PBE0-D3(BJ)//ωB97X-D3(BJ) run on gas-phase ion-pair dissociation e⁻ + Ti(GeH3)Cl3 → Ti(GeH3)Cl2⁺ (rearranged) + Cl⁻ + e⁻ (remark: not checked against measurements; a ground state's spin is unsure) finished: thermochemical threshold energy at 0 K = 8.49 eV
non-spin-polarized r2SCAN+rVV10//rev-vdW-DF2 in VASP run on reaction N2* → 2 N* on C54-TiSi2(131) (remark: the same calculation in rev-vdW-DF2 missed its lab check; these minima needn't be the lowest) finished: forward barrier from the local minimum just before the transition state = 0.469 eV, reverse barrier from the local minimum just after the transition state = 1.745 eV
transition-state theory on rev-vdW-DF2//r2SCAN+rVV10 run on bare Mo(110) slab, bis(ethylcyclopentadienyl)ruthenium adsorbed on a full inhibitor layer of 3-hexyne (bound by hexyne → C6H9* + ½ H2; 3.3 per nm²), cell footprint 1.54 nm² (remark: not checked against measurements; with estimated vibrations) finished: Arrhenius activation energy of molecular desorption (250 °C) = 0.59 eV, log10 of the rate constant of molecular desorption in s⁻¹ (150 °C) = 11.2, log10 of the rate constant of molecular desorption in s⁻¹ (250 °C) = 12.6
r2SCAN+rVV10 run on single In atom on freestanding monolayer 1H-MoSe2 with one Mo and three adjacent Se atoms removed from the upper face, at the lowest-energy site finished: height above the sheet's mid-plane = 0.61 Å, Bader charge of In = 0.56 e, Hirshfeld moment of In = 0.04 μB, net spin moment = 1 μB, shortest In-Se distance = 2.59 Å, shortest In-Mo distance = 2.77 Å